Q: What does r2SCAN meta-GGA give for an In atom (bonded to 6 O; 3.95 Å from the defect) at an O vacancy (charge +2; the missing O was bonded to 1 In, 1 Ga and 1 Zn; nearest metals In at 2.1 Å, Zn at 2.2 Å, Ga at 2.4 Å, Zn at 2.9 Å and Zn at 3.0 Å) in am-InGaZnO4 (remark: not checked against measurements; a learned potential made the glass; without the cell's charged background, about 0.2 eV higher per unit of positive charge; with the core hole its sign may differ)?
A: The In 1s binding energy shift in the initial-state approximation, relative to the In mean in the pristine film is 0.23 eV and the In 1s binding energy shift without final-state effects, relative to the same atom in the absence of the defect is -0.21 eV.

Q: What does transition-state theory on optB88-vdW//r2SCAN+rVV10 give for the reaction O-H* + MoOCl4 → O-MoCl4(OH)* on methylated a-SiO2 slab modeling SiOCH, bearing 2.8 Si-CH3 groups and 1.4 OH groups per nm² (1.45 nm² cell, gas at 10 Pa) (remark: r2SCAN+rVV10 missed its lab check on sticking probabilities; one patch of a glass that a learned potential made; the slab may have a lower form; with estimated vibrations)?
A: The log10 of the rate constant from the adsorbed state in s⁻¹ at 250 °C is 1.1.

Task: estimate the BEEF-vdW on rev-vdW-DF2 geometries result for an ordered monolayer of the thiol C8H18S (R-SH → RS* + H*, R = octyl, H* on a surface anion) on unmodified HfO2(-111) in the monoclinic phase (2.29 molecules per nm², 1 per cell) (remark: this kind of calculation missed its lab check; such changes were mostly too negative).
Answer: change in work function after coating, taken as the vacuum-level step with band bending neglected -0.81 eV

Task: estimate the RPBE result for Ta at the Σ13 (510)[001] symmetric tilt grain boundary in bcc Mo (1.32 solute atoms per nm²) (remark: the same calculation in r2SCAN missed its lab check).
Answer: strongest-binding-site segregation energy, relative to the most stable site in bulk Mo (negative if bound) -0.35 eV